DFT results

With HSE, we obtain for Zn on Ga's site next to a vacancy of As in zinc-blende GaAs [F-43m] (net spin 1 μB at charge -1 and 0 μB at charge -2) (remark: one charge is never the lowest (negative U)) a transition level ε(1-/2-) measured from the VBM of 1.08 eV and a transition level ε(1-/2-) measured down from the CBM of 0.27 eV.

With HSE, we obtain for an interstitial Au atom (Au$_\text{i}$) in monoclinic arsenic(III) selenide [P2$_{1}$/c] (remark: a lower state may be missing; spin-orbit coupling matters here, and is left out; less sure for a partly filled d or f shell; a charge may not be stable; this method missed its lab check) a transition level ε(3+/1+) measured from the VBM of 0.02 eV and a transition level ε(3+/1+) measured down from the CBM of 2.02 eV.